Task: estimate the transition-state theory on r2SCAN+rVV10 (no better than guessing on published processes) result for the initial uptake of Si2H6 with no inhibitor on clean Si(100)-p(2×2) with buckled dimers vs. amorphous SiO2 with 4.1 OH/nm² (precursor pressure of 10 Pa) (remark: this method missed its lab check on sticking probabilities; first steps on ideal surfaces, not a film's selectivity; one patch of a glass that a learned potential made; the slab has a lower form; this approach missed its lab check on selectivity).
Answer: number of orders of magnitude by which the uptake rate on bare Si exceeds that on SiO2 at 400 °C 11.0